Simulation summary

According to DD-r2SCANH with spin-orbit coupling, Rb2CaMgF6 [P4/mbm] has an E_g^dir − E_g (DD-r2SCANH) of 0.00 eV. According to r2SCAN meta-GGA, A15 Ta3Si [Pm-3n] has a bulk modulus B of 206 GPa. At the r2SCAN meta-GGA level, Ni4GeSi [P21/m] (slab: large) (remark: −0.68 eV on another face) shows an E_ads(H) from r2SCAN of -0.41 eV. According to r2SCAN meta-GGA, Al3YLa12N6 [P4/mmm] has a volume of 24 A^3/atom. At the r2SCAN meta-GGA level, the (151) surface of Pd5Ag4Al [Cmmm] shows a γ_surf of 1.2 J/m^2. According to r2SCAN meta-GGA, Sc5SrAs5S [P4/mmm] has a volume of 22 A^3/atom. According to r2SCAN+rVV10, the (112) facet of iridium monosulfide (IrS) [P42/mmc] (remark: perhaps lowered by a distortion) has a γ_surf of 0.8 J/m^2. According to r2SCAN meta-GGA, TcNbTe [F-43m] has a density ρ of 8.86 g/cm3, an energy relative to competing phases of 175 meV atom⁻¹ and a cohesive energy (E_coh) of 5.24 eV atom⁻¹. According to r2SCAN meta-GGA, Cu11La12Sb16 [P-4] has a magnetization M of 0.0 Bohr magnetons per atom. At the r2SCAN+U level, sodium cuprate(III) (NaCuO2) [Cmcm] shows a calculated minimum direct band gap of 1.38 eV. According to r2SCAN meta-GGA, a neutral N vacancy in Be4ThN4 [P42/mmc] (N-rich) has a defect formation enthalpy ΔH_f of 3.9 eV. At the DFT (PBEsol) level, the (0001) facet of PbGaPt4Y2 [P-3m1] shows a γ_surf of 1.2 J/m^2. At the r2SCAN+rVV10 level, TlSiAsO6 [P312] shows a volume of 10 A^3/atom. At the r2SCAN+rVV10 level, PtSr3BO2N [P4/nmm] shows a volume of 16 A^3/atom. At the r2SCAN meta-GGA level, Ni3Al2Si3 [R3m] shows a G-modulus of 92 GPa and an E of 233 GPa. According to r2SCAN meta-GGA, Al7Ta4Hf2 [R-3m] (remark: the magnetic order is undecided) has a max. atomic moment of 0.14 μB, a magnetisation μ_0M of 0.03 T and an absolute DOS spin polarization at E_F of 11 %.